Simulation summary

Crystal & Case & Functional & Remark & Result & measured \\
\hline
La$_{2}$TiO$_{5}$ (010) (Pnma) deposited on Cs$_{2}$TeBr$_{6}$ (100) (Fm$\bar{3}$m) & - & r2SCAN+rVV10 with HSE06 band edges & - & valence band lineup (La$_{2}$TiO$_{5}$ measured from Cs$_{2}$TeBr$_{6}$) -0.81 eV; conduction band lineup (La$_{2}$TiO$_{5}$ measured from Cs$_{2}$TeBr$_{6}$) 1.85 eV & - \\
Rh$_{2}$P (111) (Fm$\bar{3}$m) on YF$_{3}$ (101) (Pnma) & - & r2SCAN+rVV10 & - & closest atomic contact across the interface 2.32 Å; interface dipole potential step ΔV 0.44 eV & - \\
interface between Ag (111) and KTaO$_{3}$ (110) (cubic perovskite structure) & - & r2SCAN+rVV10 & this method failed a lab check: a work of adhesion's change between two substrates & reversible work per unit area to separate the interface into two free surfaces 0.63 J/m2; W$_{adh}$ (upper limit 2 × metal surface energy) 0.63 J/m2; contact angle 120 deg & - \\
Ti$_{2}$O (0001) (P$\bar{3}$m1) on C (111) (Fd$\bar{3}$m) & - & r2SCAN+rVV10 & - & closest atomic contact across the interface 2.08 Å & - \\
ZnSe0.9375Te0.0625/AlAs on Ge(110) & - & HSE06+SOC & this method failed a lab check: barrier for electrons & conduction band lineup (AlAs measured from ZnSe$_{0.9375}$Te$_{0.0625}$) 0.149 eV & - \\
Mg$_{2}$Sn (110) (Fm$\bar{3}$m) deposited on LaLuO$_{3}$ (100) (Pnma) & - & r2SCAN+rVV10 with HSE06 band edges & - & valence band lineup (Mg$_{2}$Sn measured from LaLuO$_{3}$) 4.60 eV; conduction band lineup (Mg$_{2}$Sn measured from LaLuO$_{3}$) -1.92 eV & - \\
crystalline Ir$_{3}$Nb/amorphous ZrO$_{2}$ interface, with 7 O/nm² at the interface & - & DFT (r2SCAN) & a learned potential made the glass; this method failed its lab check & EWF 5.233 eV & - \\
Os on CdS(0001) & - & r2SCAN with HSE06 band edges & this method failed a lab check: a barrier's change between two contacts on one III–V crystal; this method failed a lab check: a barrier's change between two nitrides or other such compounds on Si or Ge & Schottky barrier Φ$_{n}$ -0.68 eV; Schottky barrier Φ$_{p}$ 2.84 eV & Os on CdS: Schottky barrier for electrons 0.53 eV (300 K, n-type, highest reported value) \\
InAs$_{0.8125}$Sb$_{0.1875}$/AlAs$_{0.0625}$Sb$_{0.9375}$ heterojunction, pseudomorphic on InAs(001) & - & HSE06+SOC & - & conduction band lineup (AlAs$_{0.0625}$Sb$_{0.9375}$ measured from InAs$_{0.8125}$Sb$_{0.1875}$) 1.309 eV; valence band lineup (InAs$_{0.8125}$Sb$_{0.1875}$ measured from AlAs$_{0.0625}$Sb$_{0.9375}$) 0.044 eV; computed band gap of InAs$_{0.8125}$Sb$_{0.1875}$ 0.112 eV; computed band gap of AlAs$_{0.0625}$Sb$_{0.9375}$ 1.465 eV & - \\
InP (110) (F$\bar{4}$3m) on SnSe (100) (Pnma) & - & r2SCAN+rVV10 & - & work per unit area to separate the interface into two free surfaces 0.44 J/m2; closest atomic contact across the interface 2.67 Å; interface dipole potential step ΔV 0.73 eV & - \\
β-AlGaO$_{3}$/β-Al$_{1.5}$Ga$_{0.5}$O$_{3}$ heterojunction, pseudomorphic on β-Al$_{1.5}$Ga$_{0.5}$O$_{3}$($\bar{2}$01) & - & a dielectric-dependent hybrid+SOC & this method failed a lab check: barrier for holes & valence band lineup (β-AlGaO$_{3}$ measured from β-Al$_{1.5}$Ga$_{0.5}$O$_{3}$) 0.170 eV & - \\
La$_{2}$Ni$_{3}$/ZnO (10$\bar{1}$0) stack & - & DFT (r2SCAN) & - & specific interface energy γ$_{i}$ -2.44 J/m2 & - \\
amorphous-SiO$_{2}$/mostly crystalline HfO$_{2}$ interface with an oxide layer of Ge and Ba in a 75:25 ratio & - & r2SCAN with HSE06's opening & a learned potential made the glass & computed electronic band gap of the slab model 4.670 eV & - \\
bilayer TaTcTe$_{4}$ & - & r2SCAN+rVV10 & - & normal stiffness 39.8 GPa/nm; tangential stiffness 19.8 GPa/nm; van der Waals gap (nucleus to nucleus) 2.832 Å & - \\
Ga occupying the Si site at the SiO$_{2}$/Si(001) boundary, abrupt model & sheet concentration of 1.69×10¹⁴ atoms/cm² & DFT (r2SCAN) & a nearly equal site gives another shift; includes band bending; an idealized interface; this method failed its lab check & dopant-induced potential step at the SiO$_{2}$/Si interface (positive when SiO$_{2}$ bands rise relative to Si) 0.29 eV & - \\
P63mc AlN(10-10) on P-3m1 CaZn2P2(10-11) & - & r2SCAN+rVV10 & - & work per unit area to separate the interface into two free surfaces 1.17 J/m2; closest atomic contact across the interface 1.99 Å; interface dipole potential step ΔV 0.32 eV & - \\